Simulation summary

Q: What does r2SCAN give for tetragonal CoYC (P42/mmc)?
A: The magnetic moment per atom is 0.00 Bohr magnetons per atom.

Task: estimate the r2SCAN result for SrY2Rh9 (R-3m).
Answer: volume per atom 17.4 Å³ per atom

Task: estimate the the RPA on the volume (on r2SCAN's orbitals) result for cubic TiMg6O8 (Fm-3m).
Answer: RPA equilibrium volume 10.01 Å³ per atom

Task: estimate the r2SCAN result for monoclinic FeTbGe2 (P21/m) (remark: 4f moments left out).
Answer: highest magnetic moment on any atom 1.78 μB, J_s 0.00 T, modulus of the electron spin polarization P(E_F) 0.00 % and ferromagnetic stabilization energy relative to the lowest competing magnetic order -70 meV per magnetic atom

Task: estimate the r2SCAN result for orthorhombic Mn4LaSi2 (Cmmm) (spin polarisation off).
Answer: rigidity modulus 111 GPa and Young modulus 266 GPa

Q: What does r2SCAN+rVV10 give for the (1 1 2) monoclinic CdAgNaS2 surface (P2/m)?
A: The γ_surf is 0.52 J m-2.

Task: estimate the r2SCAN+rVV10 result for the (0 1 0) orthorhombic AlCdSbS surface (Pca21).
Answer: ionization energy 5.13 eV

Task: estimate the r2SCAN result for orthorhombic Th2FeN3 (Immm).
Answer: highest magnetic moment on any atom 2.47 μB, J_s 0.00 T, modulus of the electron spin polarization P(E_F) 0.00 % and ferromagnetic stabilization energy relative to the lowest competing magnetic order -68 meV per magnetic atom